{"formula": "Mn3Pd12Ga", "sg": "P4/mmm, No. 123", "xc": "r2SCAN meta-GGA", "E_f [eV atom⁻¹]": -0.4}
{"formula": "Bi3TeBr7", "sg": "P3m1, No. 156", "xc": "r2SCAN+rVV10", "E_f [eV atom⁻¹]": -0.7}